Computed values

ordered ScAl$_{1.5}$In$_{1.5}$O$_{6}$ (R3); DFT-PBEsol; mean atomic volume 11 A^3/atom
ordered Cd$_{0.75}$Hg$_{0.25}$Se$_{0.5}$Te$_{0.5}$ (Pmm2), -2% biaxial strain in the (001) plane; DFT-PBE; mean atomic volume 33 A^3/atom